p(2×2)-O/Ir(111) (0.25 ML, fcc hollow), surface Ir atom (bonded to O and 9 Ir, and to C of the adsorbate; 1.0 Å below the adsorbate-free surface's top heavy atom) beside intact adsorbed CoCp(CO)2, adsorbate coverage of 0.98 per nm²; RPBE ΔSCF on r2SCAN+rVV10 geometries (remark: its lab check passed, but had no case like this; at best metastable, as a reacted form is lower; a bond of the surface opens); binding energy of the Ir 4f7/2 photoemission line (zero at the Fermi level, calibrated using one measured line) 61.05 eV; XPS chemical shift of Ir 4f7/2 from the substrate component 0.24 eV